Formula	Symmetry	Functional	Volume [Å³/atom]
cubic Ni2Nb	Fd-3m	DFT (PBEsol)	12.5